First-principles data

Within PBEsol, the band of the Mo-O stretch of O bonded to two Al and Mo (mixed with the Al-O stretch of O bonded to two Al and Mo; one mode per cell) at the reacting site after the step MoCl5 → MoCl4* + Cl* on bare α-Al2O3(0001) (1.4 nm² cell) (remark: not checked against measurements; the product may have lower forms) is found to have an IR intensity per cell with the field normal to the surface of 93 km/mol. a layer of adsorbed CO on Al-terminated D0₂₃-ZrAl₃(110) (cell cross-section 1.47 nm^2) was studied in rev-vdW-DF2, where its work function Φ at 0.7 nm⁻² equals 4.37 eV, its average Bader charge per adsorbate at a coverage of 0.7 nm⁻² equals -0.71 e, its work function Φ at 2.0 nm⁻² equals 4.63 eV, its average Bader charge per adsorbate at a coverage of 2.0 nm⁻² equals -0.69 e, its work function Φ at 4.1 nm⁻² equals 4.92 eV and its work function Φ at 6.1 nm⁻² equals 5.04 eV. Within RPBE//rev-vdW-DF2, Br–H bond scission in adsorbed HBr on Mo(321) with a Br precoverage of 7.2 × 10^14 cm⁻² (cell cross-section 1.11 nm^2) (remark: any barrier to entering the layer is left out; the saddle is mainly another motion than the bond's breaking) is found to have a TS energy vs. gas-phase reactant of 0.62 eV. Within rev-vdW-DF2, the CCHCHCCHC–MoSi₂(110) adsorption system (tetragonal substrate, molybdenum/silicon surface termination) is found to have a d(C_ads–Si_surf), shortest of 1.85 Å, a d(C_ads–Mo_surf), shortest of 2.27 Å, a longest C-C bond length in the adsorbate of 1.46 Å and a r(C–H) within the adsorbate of 1.10 Å. Within r2SCAN, an osmium dopant on an indium site (Os_In) in zinc-blende InP (#216) (total magnetic moment 0 μB for q = +1 and 1 μB for q = 0) (remark: from an extrapolated curve; such barriers missed their lab check, and real ones can be far lower) is found to have a classical electron-capture energy barrier from the crossing of the configuration-coordinate curves, initial charge +1 of 0.01 eV. Within r2SCAN ΔSCF, a defect pair of a calcium dopant on a zirconium site and a vacant oxygen site (Ca_Zr–Va_O) in m-ZrO₂ (charge -2, on the O site with 3 Zr at 2.05 to 2.16 Å, atom: Zr with 6 O at 2.05 to 2.33 Å, 2.0 Å from the defect) (remark: such values missed their lab check, which had only other elements) is found to have a Zr 3d core-electron binding energy shift (ΔCEBE) relative to the pristine lattice of -1.62 eV, an initial-state Zr 3d binding-energy shift with respect to the pristine crystal of -0.82 eV and a ΔE_B(Zr 3d) due to final-state effects (vs. the pristine host) of -0.80 eV. Within G0W0@ωB97X-D3(BJ)//ωB97X-D3(BJ), gaseous InH(OEt) (name: ethoxohydridoindium) (remark: not checked against measurements) is found to have an E_B of occupied level 13 (numbered from the HOMO, degenerate levels grouped) of 23.5 eV, an E_B of occupied level 14 (numbered from the HOMO, degenerate levels grouped) of 24.6 eV, an E_B of occupied level 15 (numbered from the HOMO, degenerate levels grouped) of 24.7 eV and an E_B of occupied level 16 (numbered from the HOMO, degenerate levels grouped) of 29.6 eV. the reaction Co(iPr-amd)2(g) + 2 SiH4(g) → CoSi2(s) + 4 CH3CCH(g) + 2 CH3CN(g) + 10 H2(g) + N2(g) (iPr-amd: N,N'-diisopropylacetamidinate) was studied in rev-vdW-DF2 (remark: this method missed its lab check, putting depositions too far uphill), where its ΔE_elec of reaction equals 10.78 eV, its reaction free energy at 200 °C with each gas at 1 bar equals -0.86 eV, its reaction free energy at 300 °C with each gas at 1 bar equals -2.87 eV and its reaction free energy at 400 °C with each gas at 1 bar equals -4.89 eV. Fe migration by the vacancy mechanism in IrO2 (P42/mnm) (on Ir's site, paired with a vacancy of Ir) was studied in optB86b-vdW on r2SCAN geometries (remark: not checked against measurements), where its vacancy–solute binding energy, positive for attraction equals -0.02 eV. Within r2SCAN ΔSCF on r2SCAN+rVV10 geometries, a surface Ni atom (bonded to H and 9 Ni, and to N of the adsorbate; 0.2 Å above the adsorbate-free surface's top heavy atom) beside the adsorbed product of the step N2H4 → NHNH2* + H* (N2H4 dissociates at a bond to H) on clean Ni(111) (adsorbate coverage of 1.20 per nm²) (remark: its calibration, in a metal, may not carry over; the product may have lower forms; about the mean of a spin-split line) is found to have a Ni 2p3/2 binding energy (referenced to the Fermi level, calibrated to one measured line) of 852.31 eV. Mn impurity in ZrSi₂ (#63) (rich limits from the elemental reference phases or the onset of spontaneous vacancy formation, neglecting secondary compound phases) was studied in PBEsol on r2SCAN geometries (remark: not checked against measurements), where its equilibrium E_a for interstitial diffusion from the ground-state site, Zr-rich equals 4.03 eV and its equilibrium E_a for interstitial diffusion from the ground-state site, Si-rich equals 4.03 eV. An O atom (neighbours Ga at 1.82 Å (which has 4 O), Zn at 1.97 Å (4 O), In at 2.05 Å (5 O)) in amorphous InGaZnO_x (In/Ga/Zn molar ratio 1/2/1) (pristine structure from quench run 6, 1 eV line broadening, absolute energy scale set by the measured peak of ZnO) was studied in r2SCAN with a full core hole (remark: such values missed their lab check; a learned potential made the glass), where its O K-edge absorption onset at a cross section of 0.25 Mb equals 531.72 eV, its O K-edge XAS centroid (528–548 eV) equals 538.59 eV, its 1st peak energy in O K-XANES (of 2 peaks) equals 534.5 eV and its O K-edge XAS peak position (peak 2 of 2) equals 539.3 eV. Within r2SCAN+rVV10, AlN(0001) with three F for every four top Al atoms, after adsorption of 6.0 HF per nm² (1.00 nm^2 surface supercell) (remark: a rebuilt layer, which a real surface needn't reach; the polar slab has an unscreened field) is found to have a change in vacuum level on surface modification, aligned to the potential in the slab interior of -0.25 eV. A gold dopant on a niobium site (Au_Nb) in B-Nb₂O₅ (#15) (each chemical potential set to the energy per atom of the pure element) was studied in HSE06 (remark: a hybrid suits this metal reservoir poorly; not checked against measurements), where its formation energy with the Fermi level at midgap equals 12.12 eV, its favoured charge state with the Fermi energy at the middle of the band gap equals -2 e, its formation energy (charge +4, Fermi level at VBM) equals 8.13 eV, its formation energy (charge +3, Fermi level at VBM) equals 8.69 eV, its formation energy (charge +2, Fermi level at VBM) equals 9.87 eV and its formation energy (charge 0, Fermi level at VBM) equals 12.39 eV. Within r2SCAN+rVV10//rev-vdW-DF2, Ru(acac)3 adsorbed on Al/Ru-terminated RuAl(110) (acac: acetylacetonate) (remark: the same calculation in rev-vdW-DF2 missed its lab check; the slab's lower magnetic state isn't used) is found to have a chemisorption or physisorption energy (negative if bound) of -4.40 eV and a ΔE_f [Ru(s), CH₄(g), H₂O(g), H₂(g) reference] of 14.52 eV. The ligand transfer F* + Zn(acac)2 → acac* + ZnF(acac), which hands acac to the added Al atom (originally bonded to 5 F) on α-AlF₃(011̄2) carrying one AlF₃ adspecies (1.92 nm^2 surface supercell) was studied in rev-vdW-DF2//r2SCAN+rVV10 (remark: r2SCAN+rVV10 missed its lab check on barriers; a higher saddle may lie on the way; a lower path may exist; a more strongly bound state lies off this path; the barrier may be largely the molecule's release from another site; the product has a lower form; the products lie above the transition state; the saddle covers only part of the step), where its overall barrier including desorption (largest rise from any state to a later one) equals 2.06 eV.